Calculated properties

We ran optB88-vdW//r²SCAN+rVV10 on a full inhibitor layer of acetylacetone (enol) (bound by Hacac + OH* → C5H7O2* + H2O) on a-Al<sub>2</sub>O<sub>3</sub> with a surface OH coverage of 7.2 per nm² (1.11 nm² cell, 3.6 molecules per nm²) (remark: r2SCAN+rVV10 missed its lab check on layers' densities and losses; one patch of a glass that a learned potential made; the slab has a lower form) and found that its average reaction energy per molecule is -0.41 eV and its energy change on re-adsorption of the most loosely bound inhibitor molecule is -0.04 eV.

We ran r²SCAN+rVV10 on a full inhibitor layer of chlorotrimethylsilane (bound by SiMe3Cl → SiC3H9* + Cl*) on clean W(110) (1.48 nm² cell, 2.0 molecules per nm²) (remark: this method missed its lab check on layers' densities and losses; its electronic state is in doubt) and found that its average reaction energy per molecule is -2.44 eV and its energy change on re-adsorption of the most loosely bound inhibitor molecule is -2.42 eV.

When a full inhibitor layer of trimethoxy(propyl)silane (bound by Si(nPr)(OMe)3 → SiC6H15O3* + ½ H2) on clean Ru(0001) (1.57 nm² cell, 1.9 molecules per nm²) is calculated with rev-vdW-DF2//r²SCAN+rVV10 (remark: r2SCAN+rVV10 missed its lab check on layers' densities and losses), the average reaction energy per molecule is -1.05 eV and the energy change on re-adsorption of the most loosely bound inhibitor molecule is -0.77 eV.

When a full inhibitor layer of pyrrole (bound by pyrrole + OH* → C4H4N* + H2O) on a-HfO<sub>2</sub> with a surface OH coverage of 6.7 per nm² (1.19 nm² cell, 3.3 molecules per nm²) is calculated with r²SCAN+rVV10 (remark: this method missed its lab check on layers' densities and losses; one patch of a glass that a learned potential made; the full layer is unfavourable at 200 °C and 100 Pa), the average reaction energy per molecule is 0.45 eV and the energy change on re-adsorption of the most loosely bound inhibitor molecule is 0.48 eV.

When a full inhibitor layer of bis(dimethylamino)dimethylsilane (bound by SiMe2(NMe2)2 → SiC4H12N* + C2H6N*) on bare TiN(100) (1.78 nm² cell, 1.1 molecules per nm²) is calculated with RPBE//r²SCAN+rVV10 (remark: r2SCAN+rVV10 missed its lab check on layers' densities and losses), the average reaction energy per molecule is 1.01 eV and the energy change on re-adsorption of the most loosely bound inhibitor molecule is 1.01 eV.

We ran HSE06-D3(BJ)//r²SCAN+rVV10 on a full inhibitor layer of pyrrole (bound by pyrrole → C4H4N* + H*, opening a bond of the surface) on a-Si<sub>3</sub>N<sub>4</sub> surface bearing 4.3 NH<sub>2</sub> groups and 4.3 NH groups per nm² (1.16 nm² cell, 1.7 molecules per nm²) (remark: r2SCAN+rVV10 missed its lab check on layers' densities and losses; one more molecule would fit; one patch of a glass that a learned potential made; sensitive to the site; the slab has a lower form; this layer may not form) and found that its average reaction energy per molecule is -1.55 eV and its energy change on re-adsorption of the most loosely bound inhibitor molecule is -1.13 eV.

We ran rev-vdW-DF2//r²SCAN+rVV10 on a full inhibitor layer of bis(dimethylamino)dimethylsilane (bound by SiMe2(NMe2)2 → SiC6H17N2* + ½ H2) on bare Mo(110) (1.54 nm² cell, 2.0 molecules per nm²) (remark: r2SCAN+rVV10 missed its lab check on layers' densities and losses; the full layer is bonded otherwise than a lone molecule) and found that its average reaction energy per molecule is -1.24 eV and its energy change on re-adsorption of the most loosely bound inhibitor molecule is -0.59 eV.

We ran optB88-vdW//r²SCAN+rVV10 on a full inhibitor layer of trimethoxy(propyl)silane (bound by Si(nPr)(OMe)3 + H* → SiC5H13O2* + CH4O) on a-TiO<sub>2</sub> with a surface OH coverage of 4.1 per nm² (1.46 nm² cell, 2.0 molecules per nm²) (remark: r2SCAN+rVV10 missed its lab check on layers' densities and losses; one patch of a glass that a learned potential made; sensitive to the site) and found that its average reaction energy per molecule is -1.06 eV and its energy change on re-adsorption of the most loosely bound inhibitor molecule is -0.91 eV.

We ran optB88-vdW//r²SCAN+rVV10 on a full inhibitor layer of phenol (bound by phenol → C6H5O* + ½ H2) on clean Cu(111) (1.48 nm² cell, 4.7 molecules per nm²) (remark: r2SCAN+rVV10 missed its lab check on layers' densities and losses; the full layer is bonded otherwise than a lone molecule) and found that its average reaction energy per molecule is -0.62 eV and its energy change on re-adsorption of the most loosely bound inhibitor molecule is -0.77 eV.

When a full inhibitor layer of HCOOH (bound by HCOOH + OH* → CHO2* + H2O) on methylated amorphous SiO<sub>2</sub> with 2.8 Si-CH<sub>3</sub>/nm² and 1.4 OH/nm² (model of SiOCH) (1.45 nm² cell, 1.4 molecules per nm²) is calculated with optB88-vdW//r²SCAN+rVV10 (remark: r2SCAN+rVV10 missed its lab check on layers' densities and losses; another form might fill its gaps; one patch of a glass that a learned potential made; the full layer is unfavourable at 200 °C and 100 Pa; the slab may have a lower form), the average reaction energy per molecule is 0.27 eV and the energy change on re-adsorption of the most loosely bound inhibitor molecule is 0.49 eV.